Task: estimate the PBEsol result for a (110)-oriented CoMnV₂ surface (P4/mmm) (6.1 Å thick layer).
Answer: DOS within ~0.2 eV of EF 0.880 states/eV per atom, electron spin polarization in an energy window around EF 18.90 % and maximum site-projected spin moment 0.732 μ_B

Q: What does PBE give for a (100)-oriented NiPdFeMn surface (Ama2) (6.5 Å thick layer)?
A: The DOS within ~0.2 eV of EF is 0.885 states/eV per atom, the electron spin polarization in an energy window around EF is -67.71 % and the maximum site-projected spin moment is 3.796 μ_B.

Task: estimate the RPBE result for a (110) surface slab of LaAg₂Mg (thickness t ≈ 10 Å (ordered-cell indices), Pb substitution at the outermost La sites).
Answer: DOS within ~0.2 eV of EF 0.286 states/eV per atom

Q: What does LDA give for SnNi (Pnma)?
A: The DOS within ~0.2 eV of EF is 0.283 states/eV per atom.

Q: What does PBE+D2 give for a two-dimensional structure of 2H-niobium(IV) sulfide (thickness 1 layer)?
A: The DOS within ~0.2 eV of EF is 0.859 states/eV per atom.

Q: What does LDA give for a (101̄0)-oriented Ti₃CN₂ surface (P3̄m1) (7.8 Å thick layer)?
A: The DOS within ~0.2 eV of EF is 0.404 states/eV per atom.

Q: What does LDA give for the (110) surface of Au (Fm-3m) (5.7 Å film)?
A: The DOS within ~0.2 eV of EF is 0.346 states/eV per atom.

Task: estimate the PBE result for a (001)-oriented Nb₅Te₄ surface (I4/m) (7.3 Å thick layer).
Answer: DOS within ~0.2 eV of EF 0.607 states/eV per atom

Task: estimate the LDA result for a (001)-oriented gadolinium(III) nitride surface (Fm3̄m) (9.8 Å thick layer).
Answer: DOS within ~0.2 eV of EF 0.032 states/eV per atom, electron spin polarization in an energy window around EF 48.97 % and maximum site-projected spin moment 6.799 μ_B

Q: What does r²SCAN give for CuScSi (P6̄2m)?
A: The DOS within ~0.2 eV of EF is 0.173 states/eV per atom.

Q: What does PBE give for a (101̄0)-oriented anti-NiAs-type niobium(III) nitride surface (10.2 Å thick layer)?
A: The DOS within ~0.2 eV of EF is 0.502 states/eV per atom.

Task: estimate the PBE result for the (10-10) surface of V2AlC MAX phase (P63/mmc) (7.6 Å film).
Answer: DOS within ~0.2 eV of EF 0.925 states/eV per atom

Task: estimate the PBE result for a (112̄0)-oriented PtSeTe surface (P3m1) (9.8 Å thick layer).
Answer: DOS within ~0.2 eV of EF 0.288 states/eV per atom

Task: estimate the r²SCAN result for Fe₂BaPAs (I4mm).
Answer: DOS within ~0.2 eV of EF 0.544 states/eV per atom

Q: What does PBE give for a (100)-oriented CoFeB₂ surface (Pmn2₁) (6.0 Å thick layer)?
A: The DOS within ~0.2 eV of EF is 0.647 states/eV per atom, the electron spin polarization in an energy window around EF is -44.40 % and the maximum site-projected spin moment is 1.966 μ_B.

Task: estimate the LDA result for a (001)-oriented FeTeS surface (P2₁/c) (8.9 Å thick layer) (remark: doubtful).
Answer: DOS within ~0.2 eV of EF 0.728 states/eV per atom

Q: What does PBE give for a (010)-oriented MoWTa surface (Fmm2) (9.2 Å thick layer)?
A: The DOS within ~0.2 eV of EF is 0.733 states/eV per atom.

Q: What does PBE give for a (010) surface slab of cobalt ditelluride (around 9 angstroms thick, outermost tellurium swapped out for selenium)?
A: The DOS within ~0.2 eV of EF is 0.816 states/eV per atom.

Task: estimate the PBEsol result for a (100) film of InAl6 (about 14 Å thick ({221} on the underlying cubic axes), with Zn for the outermost Al).
Answer: DOS within ~0.2 eV of EF 0.402 states/eV per atom

Q: What does LDA give for a (100)-oriented MnCsP surface (P4/nmm) (9.5 Å thick layer)?
A: The DOS within ~0.2 eV of EF is 0.753 states/eV per atom, the electron spin polarization in an energy window around EF is -30.45 % and the maximum site-projected spin moment is 2.381 μ_B.

Q: What does r2SCAN+rVV10 give for a two-dimensional structure of 1T-titanium(IV) selenide (3-layer slab)?
A: The DOS within ~0.2 eV of EF is 0.225 states/eV per atom.

Task: estimate the PBEsol result for a (100)-oriented AlFe₂B₂ MAB phase surface (5.8 Å thick layer).
Answer: DOS within ~0.2 eV of EF 0.812 states/eV per atom, electron spin polarization in an energy window around EF -22.57 % and maximum site-projected spin moment 1.244 μ_B

Task: estimate the PBE result for a (100)-oriented NbTiGeSi₃ surface (C2) (4.2 Å thick layer).
Answer: DOS within ~0.2 eV of EF 0.482 states/eV per atom

Task: estimate the r²SCAN result for a (11-20) film of AsP (about 9 Å thick, with Ge for the outermost As).
Answer: DOS within ~0.2 eV of EF 0.519 states/eV per atom

Q: What does PBEsol give for a (100)-oriented Cu₂BaPAs surface (I4mm) (4.1 Å thick layer) (remark: doubtful)?
A: The DOS within ~0.2 eV of EF is 0.350 states/eV per atom.

Task: estimate the LDA result for a (101̄0)-oriented alpha-zirconium surface (P6₃/mmc) (11.0 Å thick layer).
Answer: DOS within ~0.2 eV of EF 1.382 states/eV per atom

Task: estimate the PBEsol result for AuLa (Cmcm).
Answer: DOS within ~0.2 eV of EF 0.722 states/eV per atom and average Fermi velocity 4.400 10⁵ m/s

Q: What does LDA give for a sheet of MoAsI (R3m) (5 layers)?
A: The DOS within ~0.2 eV of EF is 0.363 states/eV per atom.

Task: estimate the LDA result for TiVSi4 (Amm2).
Answer: DOS within ~0.2 eV of EF 0.495 states/eV per atom

Q: What does PBEsol give for CsCl-type MgPd (Pm-3m)?
A: The DOS within ~0.2 eV of EF is 0.435 states/eV per atom.

Task: estimate the PBEsol result for a (0001) surface slab of aluminium (around 7 angstroms thick, outermost aluminum swapped out for indium) (remark: doubtful).
Answer: DOS within ~0.2 eV of EF 0.420 states/eV per atom

Q: What does r²SCAN give for a (001)-oriented rock-salt hafnium(III) nitride surface (9.1 Å thick layer)?
A: The DOS within ~0.2 eV of EF is 0.438 states/eV per atom.